Calculated properties

crystal; case; theory; remark; result
amorphous Si3N4 with 4.3 NH2 and 4.3 NH per 100 Å² of surface; full inhibitor layer of butanal (bound by butanal → C4H8O*, opening a bond of the surface), 1.16 nm² cell, 0.9 molecules per nm²; r2SCAN+rVV10; "one more molecule would fit; one patch of a glass that a learned potential made; the slab has a lower form; this layer may not form"; "absolute energy of the slab's highest occupied level (vs. vacuum) -4.72 eV; E_CBM − E_vac of the slab -0.81 eV"
amorphous SiO2 slab terminated with OH at an areal density of 4.1 nm⁻²; "etch step (*O)SiF3 + H2O(g) + H2O(g) → *OH + H2O(g) + SiF3(OH)(g) (H2O breaking the last Si-O back bond, with a second H2O as the proton's relay; once the site has reacted with 2 HF), at the Si that starts bonded to F at 1.56, F at 1.57, F at 1.57 and O at 1.60 Å, whose 1.60 Å bond breaks, 1.45 nm² cell"; r2SCAN+rVV10; "one patch of a glass that a learned potential made; one site of one small amorphous model; the surface is metastable, as it has a lower form"; "E_HOMO − E_vac of the slab before reaction -8.19 eV; position of the slab's lowest empty level prior to reaction, with the vacuum level set to zero -1.76 eV; slab HOMO energy vs. vacuum after reaction, with any gas-phase product removed -7.96 eV; lowest unoccupied orbital energy ε_LUMO of the slab relative to E_vac (post-step, any volatile product removed) -1.52 eV"
H-covered Si(001)-2×1; "reaction SiH3CH3(g) + H* → SiH2CH3* + H2(g) (exchange with a surface group; the two bonds swap partners) at a surface Ge atom next to Si, 2.36 nm² cell"; r2SCAN+rVV10; its k-points omit Γ, so the gap may be too wide; "E_HOMO − E_vac of the slab before the reaction step -5.38 eV; slab ε_LUMO referenced to the vacuum level (before reaction) -3.40 eV; energy of the slab's highest occupied state with respect to vacuum after reaction and desorption of any gaseous byproduct -5.27 eV"
clean p(2×2)-reconstructed Si(100) surface with asymmetric (buckled) dimers after uptake of 3.4 F atoms/nm²; 1.18 nm² cell; HSE06//r2SCAN+rVV10; r2SCAN+rVV10 missed its lab check on level shifts; "E_HOMO of the slab (vs. vacuum level) -6.13 eV; E_LUMO − E_vac of the slab -5.08 eV"